First-principles data

Formula	Space group	Case	Theory	Theoretical electronic band gap [eV]
Ba<sub>2</sub>Mg<sub>3</sub>Ga	R-3m	-	PBEsol	0.00
Sr<sub>2</sub>PdO<sub>4</sub>	Cmmm	-	rSCAN	0.94
Pd<sub>4</sub>CuIn	P3m1	cell parameters taken from Ag<sub>4</sub>CuIn	HSE06	0.00
Au<sub>3</sub>NbSe<sub>2</sub>Te<sub>2</sub>	Cmm2	cell parameters taken from Ag<sub>3</sub>NbSe<sub>2</sub>Te<sub>2</sub>	r2SCAN	0.77
Rb2HgSnTe4	I-42m	-	HSE06@PBE	1.16
V<sub>2</sub>Sn	I4/mmm	3 GPa	HSE06	0.00
HfSnPt<sub>2</sub>Se<sub>8</sub>	P2/m	uniaxial strain ∥ [100]: +2.4%, transverse dimensions constant	HSE06+D3(BJ)	0.46
BNbO4	F-43m	-	r2SCAN	4.95
ScRhTe	F-43m	under biaxial strain of +1.5% in the (001) plane	LDA	0.26
Ba<sub>2</sub>LaTaO<sub>6</sub>	R-3	under biaxial strain of -3% in the (0001) plane	LDA (VWN)	3.54
ordered Ga<sub>1.5</sub>In<sub>0.5</sub>S<sub>3</sub>	R3	-	HSE06	1.39
MgCd<sub>2</sub>Zn<sub>2</sub>Te<sub>5</sub>	R3m	-	DD-PBE0	1.62